Simulation summary

[r2SCAN meta-GGA] niobium cobalt silicide Nb3Co2Si in #227, no spin: E_form = -0.32 eV/atom
[r2SCAN+rVV10] Mg4Te3Se in #115: r2SCAN-BTE phonon thermal conductivity at room temperature, maximised over all directions = 10.68 W/m-K
[a photodiode's simulation (drift-diffusion, with HSE06's gap and AMSET on r2SCAN's bands)] BaSr(O2)2 in C2/m: photodetector bandwidth = 0.67 GHz, bandwidth × quantum efficiency = 0.67 GHz, saturation current density J_sat = 101.5 A/cm², QE at 193 nm = 100 %
[r2SCAN meta-GGA] Mn-Co-Ga compound MnCoGa in #164: bulk modulus = 129 GPa